Calculations on Hg3HfS2Cl6 [P21/c] with r2SCAN+rVV10 yield a volume of 25.8 Å³/atom.

Calculations on Ba₂Ag₂Sn [C2/c] with r2SCAN+rVV10 yield a volume of 30.2 Å³/atom.

With DFT-r2SCAN, we obtain for CaZnSeS [P3m1] a volume of 26.9 Å³/atom.

Calculations on Fe4Pt5 [I4/mmm] with DFT-r2SCAN yield a volume of 14.2 Å³/atom.